Simulation summary

1. freestanding (001)-oriented monoclinic Hf0.5Zr0.5O2 (P21/c) thin film with a thickness of 4 cation layers, alternating Hf and Zr planes, 2 H2O adsorbed per 27 Å² cell on each surface: HSE06 on r2SCAN+rVV10 geometries (remark: not checked against measurements) energy relative to the bulk monoclinic (P21/c) phase and free H2O at 0 K 10.2 meV per cation, energy of the crystal that it was cut from relative to the bulk monoclinic (P21/c) phase 0.1 meV per cation
2. freestanding (-111)-oriented monoclinic ZrO2 (P21/c) thin film with a thickness of 3 cation layers, H2O uptake: 4 per 44 Å² per face: r2SCAN on r2SCAN+rVV10 geometries (remark: not checked against measurements) energy relative to the bulk monoclinic (P21/c) phase and free H2O at 0 K -189.9 meV per cation